| Formula | Space group | Case | Functional | Remark | γ_surf [J m⁻²] |
|---|---|---|---|---|---|
| triclinic Sm₂(SeO₃)₃ (samarium selenite) | P1̄, No. 2 | (010) slab | r2SCAN | - | 0.45 |
| tetragonal CaGaN | P4/nmm, No. 129 | (110) slab | PBEsol | - | 0.63 |
| fluorite-type radium fluoride | - | (331) slab | r2SCAN | - | 0.41 |
| monoclinic BaSn₃S₄ | Pm, No. 6 | (001) slab | r2SCAN+rVV10 | - | 0.56 |
| monoclinic Hf₅O₂ | C2/c, No. 15 | (201̄) slab | r2SCAN+rVV10 | - | 2.25 |
| orthorhombic ordered Hf₀.₅Ti₁.₅N | Amm2, No. 38 | (010) slab | PBEsol | - | 2.42 |
| Lu2ZrO5 | C2/c | (31-4) surface | r2SCAN | - | 1.39 |
| La17LuSc6O36 | P1 | (01-1) surface | r2SCAN | may be polar | 1.14 |
| monoclinic Pb₂P₃O₁₀ | Cm, No. 8 | (021) slab | r2SCAN | - | 0.42 |
| cubic V₂TcRu | Fm3̄m, No. 225 | (331) slab | r2SCAN | - | 3.09 |
| Li2Ni4Si4O13 | P-1 | (001) surface | r2SCAN+U | - | 0.53 |
| tetragonal Hf₂Ti₃Si₄ | P4₁2₁2, No. 92 | (201) slab | r2SCAN | - | 2.33 |
| orthorhombic SrCaSi₃ | Cmcm, No. 63 | (010) slab | LDA | - | 0.66 |
| monoclinic Ba₆La₂Ga₄O₁₅ | Cc, No. 9 | (111̄) slab | r2SCAN | - | 0.90 |
| monoclinic Zr₂Ti₃Ge₄ | P2₁/c, No. 14 | (111̄) slab | r2SCAN | - | 1.94 |
| orthorhombic SrPdTl₂ | Cmcm, No. 63 | (170) slab | r2SCAN | - | 0.59 |
| orthorhombic ordered HgSe₀.₇₅S₀.₂₅ | Pmn2₁, No. 31 | (210) slab | r2SCAN+rVV10 | perhaps lowered by a distortion | 0.27 |
| orthorhombic NaSCN (sodium thiocyanate) | Pnma, No. 62 | (100) slab | r2SCAN | - | 0.16 |
| tetragonal Ti₅NbMn₄ | P4/mmm, No. 123 | (100) slab, spin-unpolarized | r2SCAN | - | 2.63 |
| tetragonal Fe₁₁Rh₅ | P4/mmm, No. 123 | (112) slab | r2SCAN | - | 2.54 |
| V5GeSi2 | Fmmm | (133) surface | r2SCAN | - | 2.43 |
| rhombohedral Dy₂Fe₁₂Al₅ | R3m, No. 160 | (101̄1) slab | r2SCAN | - | 1.79 |
| Zn8TeSe7 | F-43m | (331) surface | r2SCAN+rVV10 | - | 0.66 |
| karrooite (MgTi2O5) | Cmcm | (110) surface | r2SCAN+rVV10 | - | 1.04 |